Task: estimate the r2SCAN+rVV10 result for TlBaTaSe4 [P21/m].
Answer: shortest Ta–Se bond length 2.38 Å, shortest Ba–Se bond length 3.27 Å and shortest Tl–Se bond length 3.36 Å

Q: What does r2SCAN give for Sc2ZnGa2 [P4/mbm]?
A: The minimum Ga–Ga interatomic distance is 2.53 Å, the shortest Zn–Ga bond length is 2.56 Å and the shortest Sc–Ga bond length is 2.79 Å.

Q: What does r2SCAN give for K4NpO2(SO4)2Cl [P2/c]?
A: The shortest S–O bond length is 1.46 Å, the shortest Np–O bond length is 1.83 Å, the shortest K–O bond length is 2.68 Å and the shortest K–Cl bond length is 3.13 Å.

Task: estimate the r2SCAN+U result for La3Ga2CrO9 [P-3m1].
Answer: shortest Cr–O bond length 1.94 Å, shortest Ga–O bond length 1.94 Å and shortest La–O bond length 2.73 Å

Q: What does r2SCAN give for CsIrF6 [R-3]?
A: The shortest Ir–F bond length is 1.89 Å and the shortest Cs–F bond length is 3.11 Å.

Q: What does r2SCAN give for CoNi9Cu2 [P4/mmm]?
A: The shortest Co–Ni bond length is 2.45 Å, the minimum Ni–Ni interatomic distance is 2.45 Å and the shortest Ni–Cu bond length is 2.47 Å.

Task: estimate the r2SCAN result for Pb2TiO(SeO3)2ClF [P21].
Answer: shortest Se–O bond length 1.69 Å, shortest Ti–O bond length 1.81 Å, shortest Ti–F bond length 1.89 Å, shortest Pb–O bond length 2.52 Å and shortest Pb–Cl bond length 2.90 Å

Task: estimate the r2SCAN+rVV10 result for Sr2InN [P21/m].
Answer: shortest Sr–N bond length 2.54 Å and minimum In–In interatomic distance 3.05 Å